formula; space group; system; theory; remark; a_iso(²⁷Al) [MHz]; ²⁷Al anisotropic hyperfine constant b (A∥ = a + 2b) [MHz]
corundum (Al2O3); -; Hf-on-Al substitution next to an Y-on-Al substitution (Hf_Al–Y_Al), charge 0, spin 1/2, about C3 symmetry, nucleus: Al with 6 O at 1.82 to 1.99 Å, 2.9 Å from the atom with the most spin, mean of 3 alike; r²SCAN on HSE06 geometries; the isotropic part lacks core polarization; 6.81; 0.42
wurtzite AlN; P6_3mc; Mn-on-Al substitution (Mn_Al), charge +1, spin 3/2, about Cs symmetry, nucleus: Al with 4 N at 1.87 to 1.94 Å, 3.11 Å from the atom with the most spin, mean of 2 alike; DD-PBE0 on HSE06 geometries; the isotropic part lacks core polarization; 6.45; 0.92